1. C2/m Al2O3(100) on Ibam Na3AgO2(110): r²SCAN+rVV10 separation work 0.887 J m⁻², shortest interatomic distance across the interface 1.79 angstrom, interfacial dipole shift 1.51 eV
2. tetragonal Mo2B (101) on a cubic GaSb (110) substrate: r²SCAN+rVV10 (remark: this method failed a lab check: work of separation) separation work 2.67 J m⁻²
3. trigonal Ge2Sb2Te5 (0001) on a cubic CdS (111)A substrate: r²SCAN+rVV10 separation work 0.378 J m⁻², shortest interatomic distance across the interface 3.18 angstrom, interfacial dipole shift -0.445 eV
4. FeB-type TiB (001) on a cubic TaN (100) substrate: r²SCAN+rVV10 separation work 4.83 J m⁻², shortest interatomic distance across the interface 1.56 angstrom, work function of TiB minus that of TaN 0.747 eV
5. orthorhombic Cu3Sn (001) on a tetragonal Pt2Si (112) substrate: r²SCAN+rVV10 separation work 2.50 J m⁻², shortest interatomic distance across the interface 2.37 angstrom, work function of Cu3Sn minus that of Pt2Si -0.635 eV
6. face-centered cubic Al (111) on an orthorhombic FeSi2 (110) substrate: r²SCAN+rVV10 (remark: this method failed a lab check: work of separation) separation work 2.32 J m⁻²
7. P4/nmm PrOBr(001) on Fd-3m Ge(110), fit 4: r²SCAN+rVV10 separation work 0.255 J m⁻², shortest interatomic distance across the interface 3.04 angstrom, interfacial dipole shift 0.0430 eV
8. cubic NaCl (100) on an orthorhombic CaTiO3 (010) substrate: r²SCAN+rVV10 separation work 1.06 J m⁻², shortest interatomic distance across the interface 2.38 angstrom, interfacial dipole shift -0.232 eV
9. P-6m2 TaN(11-20) on P212121 ZnO2H2(001): r²SCAN+rVV10 (remark: this method failed a lab check: work of separation) separation work 2.78 J m⁻²
10. rhombohedral MgTiO3 (0001) on a rhombohedral NiTiO3 (0001) substrate: r²SCAN+rVV10 separation work 2.81 J m⁻², shortest interatomic distance across the interface 2.11 angstrom, interfacial dipole shift -0.940 eV
11. rhombohedral AgScO2 (0001) on a triclinic Nb2Se9 (010) substrate: r²SCAN+rVV10 separation work 1.19 J m⁻², shortest interatomic distance across the interface 1.89 angstrom, interfacial dipole shift -1.76 eV
12. face-centered cubic Al (110) on an orthorhombic Ag2GeS3 (100) substrate: r²SCAN+rVV10 (remark: this method failed a lab check: work of separation) separation work 1.02 J m⁻²